Task: estimate the HISS + transition-state theory with a kT/h prefactor result for an O vacancy near the Si(001)/SiO₂ boundary (model no. 2) (0.3 Å into the amorphous SiO2 from interface 1, total charge 0, reaction: Si-Si + H2O → Si-OH + H-Si) (remark: one path at one site in one model; the bonds that change differ from those named; not checked against measurements).
Answer: log10 of the forward rate constant (s⁻¹) from the ZPE-corrected barrier at 125 °C 10.2, log10 of the forward rate constant (s⁻¹) from the ZPE-corrected barrier at 400 °C 11.5, log10 of the backward rate constant in s⁻¹, including ZPE correction, at 125 °C -15.7 and log10 of the backward rate constant in s⁻¹, including ZPE correction, at 400 °C -3.8

Q: What does LAK + Landauer transport give for the Al-doped (101̄3)[12̄10] symmetric tilt grain boundary in hcp Ru (substitutional at Ru site, 1.5 solute atoms/nm²) (remark: the same calculation in r2SCAN missed its lab check on pure metals' clean boundaries; may not be converged)?
A: The increase in resistance-area product over the clean boundary is 0.088 fΩ m², the specific resistance (resistance × area) is 0.407 fΩ m², the mean reflection coefficient for electrons is 41.9 % and the Landauer conductance per unit area is 1.030 ×10¹⁵ S/m².

Q: What does DFT (r2SCAN) give for Σ3 (112)[11̄0] symmetric tilt grain boundary in fcc Ir (remark: not checked against measurements)?
A: The W_sep is 4.98 J/m^2.

Q: What does HSE06 on r2SCAN geometries give for an O atom (bonded to 3 In; 2.70 Å from the defect) at an O vacancy (charge 0; the missing O was bonded to 3 In and 1 Zn; nearest metals In at 1.7 Å, Zn at 1.8 Å, In at 2.2 Å, In at 3.0 Å and In at 3.3 Å) in amorphous indium-zinc oxide (2:1 In:Zn) (remark: such values missed their lab check; a learned potential made the glass; it may ionize in a larger cell)?
A: The ¹⁷O quadrupolar coupling constant C_Q is -3.65 MHz.

Task: estimate the binary-encounter-Bethe (BEB) theory on Hartree-Fock orbitals with an ωB97M-V threshold result for gaseous GeMe(CF3) (name: methyl(trifluoromethyl)germanium) (remark: not checked against measurements).
Answer: total electron impact ionisation cross-section at 70 eV 9.92 Å², total electron impact ionisation cross-section at 100 eV 10.1 Å², total electron impact ionisation cross-section at 200 eV 8.54 Å², total electron impact ionisation cross-section at 500 eV 5.32 Å² and total electron impact ionisation cross-section at 1000 eV 3.32 Å²

Task: estimate the optB88-vdW//r2SCAN+rVV10 result for the reaction HfCl4 → HfCl3* + Cl* at a full inhibitor layer of acetylacetone (enol) (bound by Hacac → C5H7O2* + ½ H2; 2.7 per nm²), less one molecule per cell, on clean Cu(111) (1.48 nm² of surface per supercell) (remark: not checked against measurements).
Answer: ΔE‡ relative to the separated reactants -1.00 eV, shift of the transition-state energy by the inhibitor, inhibited less uninhibited surface, each at its best site -0.29 eV and reaction energy before product desorption, relative to the separated reactants -1.07 eV

Task: estimate the PBEsol on r2SCAN geometries result for a single In interstitial in H-free a-SiOC containing 9% C (charge +3, Fermi level at the gap centre, ⟨lowest-energy site⟩ averaged over the simulation cells) (remark: not checked against measurements; the glass is a bond-switching model).
Answer: formation energy with μ_In = E(bulk In) 5.92 eV and solution energy relative to a free indium atom 3.19 eV

Q: What does r2SCAN+rVV10 give for bis(cyclopentadienyl)ruthenium adsorbed on a full inhibitor layer of 3-hexyne (bound by hexyne → C6H9* + ½ H2; 2.8 per nm²), less one molecule per cell, on clean TiN(100) (1.78 nm² of surface per supercell)?
A: The shortest C–Ti distance between the molecule and the surface (C in the molecule, Ti in the surface) is 2.91 angstrom, the z-position of the precursor Ru relative to the top heavy atom of the undisturbed layer is 0.2 angstrom and the Bader charge of the adsorbate is -0.01 e.